Calculated properties

formula & symmetry & theory & calculated band gap [eV] \\
\hline
CdI2-type SiS$_{2}$ & P$\bar{3}$m1 & HSE06 with spin-orbit coupling & 2.22 \\